DFT results

| formula | symmetry | functional | remark | magnetic moment [Bohr magnetons per atom] |
|---|---|---|---|---|
| CoIr2Ge4 | C2/m | AM05 | - | 0.05 |
| tetragonal ZrFe2Cu6S8 | P-4m2 | BEEF-vdW | not the ground state | 0.38 |
| tetragonal ZrVS4 | I-4 | DFT (PBEsol) | - | 0.16 |
| Co7Ge | Fm-3m | SCAN+rVV10 | - | 1.39 |